Task: estimate the RPBE//rev-vdW-DF2 result for *HCOOH → *HCOO + *H on C2H5*-precovered Ru(10-15), 5.9 C2H5* nm⁻² (1.35 nm² cell) (remark: the layer has a lower arrangement that the search missed; the layer rearranges into a higher form than its reference, and a lower one may exist; the search may have missed a lower arrangement of the layer; any barrier to entering the layer is left out).
Answer: energy of the transition state relative to the gas-phase reactant 1.18 eV